Calculated properties

Within r²SCAN+rVV10 shifted to the HSE06 gap, Cl₄I₂PdRb₂ (space group I4/mmm) is found to have a refractive index at long wavelengths of 2.80, an electronic permittivity of 7.85, a birefringence at long wavelengths of 1.730, a birefringence at 589 nm of 0.012, an onset of direct absorption at 1 per μm of 1.66 eV and a theoretical onset above band gap of 0.32 eV.
Within r2SCAN meta-GGA, GdLaO₈V₂ (space group I-4m2) is found to have a field gradient Vzz (La) of 3.77 ×10²¹ V/m², a field gradient's asymmetry (La) of 0.00, a quadrupole coupling size (La) of 18.8 MHz, a highest NQR line (La) of 4.02 MHz, a field gradient Vzz (Gd) of 1.33 ×10²¹ V/m² and a field gradient's asymmetry (Gd) of 0.00.
Sc2Cu3 (space group Fdd2) was studied in r2SCAN meta-GGA, where its mean Bader charge (Sc) equals 1.51 e and its mean Bader charge (Cu) equals -1.00 e.
Within r2SCAN meta-GGA, Ag4Au4Ge (space group I4/mmm) is found to have a colour CIELAB (L*) of 89, a colour CIELAB (a*) of 2, a colour CIELAB (b*) of 12 and a colour CIELAB (C*) of 12.